PBEsol on HSE06 geometries predicts that Ga replacing Ge adjacent to Si replacing Ge in rutile germanium(IV) oxide (charge +1, spin 1, about Cs symmetry, nucleus: Ge with 6 O at 1.82 to 1.98 Å, 1.98 Å from the atom with the most spin) (remark: not a gapped ground state in this method) has an e²qQ/h of ⁷³Ge of 15.8 MHz and a spin density integrated over the atom's Voronoi cell of -0.006 electrons.